DFT results

crystal	space group	case	theory	remark	result
diamond cubic Si	Fd-3m	interstitial Cl, charge +1	DFT-r2SCAN	-	radial distance R of the 2 nearest Si atoms from Cl 2.14 Å; 3rd to 4th shortest Cl–Si interatomic distance 2.83 Å
3C-SiC	F-43m	Cl on C's site, charge +1	DFT-HSE06	from a small supercell, whose images affect the defect strongly	radial distance R of the 4 nearest Si atoms from Cl 2.32 Å; stretching force constant between chlorine and each of its 4 nearest silicon atoms 1.3 eV/Å²